| Formula | Symmetry | System | Functional | Remark | Result |
|---|---|---|---|---|---|
| La2FeAlO6 | R-3 | - | PBEsol | - | maximum site-projected spin moment 3.957 μB |
| orthorhombic NiCoB | Fmmm | neutral Ni monovacancy (V_Ni), 24-atom supercell at -2.4% (100) epitaxial strain, {001} in tetragonal indexing | PBEsol | - | near-Fermi-level density of states (DOS, window half-width ≈ 0.4 eV) 0.866 states/eV per atom; near-E_F spin polarization -18.13 %; maximum site-projected spin moment 0.646 μB |
| monoclinic AlGa3P2As2 | Cm | (010) surface, 3.9 Å thick | RPBE | - | electron affinity χ 3.41 eV |
| trigonal Ga2AsSb | P3m1 | (11-20) surface, 4.2 Å thick | SevenNet-l3i5 (machine-learned potential) | - | γ_surf 0.37 J/m2 |
| trigonal ZnHgSe2 | P3m1 | (11-20) surface, 8.5 Å thick | HSE06 | - | calculated minimum direct band gap 1.993 eV |
| GaSe | - | 2D form | PBEsol | - | E_vac − E_VBM 5.85 eV |
| monoclinic Zn3Si2GeN6 | C2/m | - | WC | - | hole eff. mass (directional harmonic avg.) 0.744 m₀ |
| trigonal In4TeSeS2 | P3m1 | Te-site Cl (Cl_Te), on 1 of 4 sublattice sites | PBE+D3(BJ) | - | cell length a 4.008 Å; lattice constant c 16.59 Å; average distance from the dopant site to its 3 nearest neighbors 2.723 Å; ΔV/V (per-atom volumes) -1.053 % |
| monoclinic Be2I3Br | Cm | - | PBE+D3(BJ) | - | average distance from Br to its 2 nearest neighbors 2.192 Å; average distance from I to its 2 nearest neighbors 2.412 Å |
| Mo2S3Se | P21/m | sheet, 2 layers | LAK | - | E_vac − E_VBM 5.88 eV |
| ScIn3Al2N6 | Cm | - | PBEsol | - | volume 13.5 Å³ per atom |
| W4Mo | R-3m | (0001) surface, 4.5 Å film | AM05 | - | E_vac − E_F 3.50 eV |
| GeSi3O8 | Cmmm | neutral O vacancy (site 2 of 3), 24-atom cell, from the pure elements | LDA | doubtful: it includes the strain energy of another functional's geometry | energy of formation 5.84 eV |
| tetragonal SnSiTe | P4/nmm | 2D form, 1L | rVV10 | - | average nearest-neighbor distance ⟨d_NN⟩ 2.956 Å; distance between the outermost atomic planes 8.071 Å; cell length a 3.789 Å |
| trigonal Sn3SiGeC3 | P3m1 | - | rev-vdW-DF2 | - | N(E_F) 0.200 states/eV per atom |
| zinc-blende AlP | - | Al-site Ga (Ga_Al), on 1 of 16 sublattice sites | PBE | - | cell length a 5.506 Å; average distance from the dopant site to its 4 nearest neighbors 2.390 Å; ΔV/V (per-atom volumes) 0.005 % |